[ωB97M-V/C-PCM//B3LYP-D4] aqueous-phase reaction of OH⁻ with GeH₂(GeH₃)-GeH₃ (Ge cluster model) that breaks the Ge-Ge bond, 1 M etchant, +4 explicit H2O, direct reaction, no adduct formed (remark: this method missed its lab check; ωB97M-V's barriers for Ge and SiGe are far above those from measured etch rates): ΔG‡ at 25 °C (maximum rise in G from the reactants or any prior minimum) = 103.0 kJ mol⁻¹, log10(k_Eyring/s⁻¹) per bond at 25 °C with 1 mol/L etchant = -5.3
[TASK on r2SCAN geometries] P6₃mc phase of ZnO with 1.39% of its zinc atoms replaced by vanadium (5.9×10²⁰ cm⁻³), periodic dopants in charge state q = 0, undoped lattice parameters from r2SCAN, w/o SOC (remark: not checked against measurements): first moment of the majority-spin V d-derived conduction-band level, measured from the VBM = 3.57 eV, bottom of the majority-spin vanadium d band within the conduction band above the valence-band edge = 3.33 eV, upper edge of the majority-spin V d band in the conduction band, above the VBM = 3.83 eV, occupation of the majority-spin V d level in the conduction band = 0.0 %, V-projected weight of the spin-majority V d states in the conduction band = 70 %